Computed values

1. a-Ta₂O₅, reaction Ta-O + H2O → Ta-OH + H-O of one molecule with one Ta-O bond, at one 1.81 Å bond picked as typical, with the attacked Ta bonded to 5 O, and the leaving O to 2 Ta at an angle of 141° to the bond, with the molecule beside it, before it reacts: r2SCAN+rVV10 (remark: a learned potential made the glass; other bonds change too) QTAIM charge of the attacked Ta center 2.90 e, partial charge (Bader) on the leaving O -1.14 e, QTAIM charge of the molecule's O atom -1.30 e, net Bader charge on the transferring H 0.67 e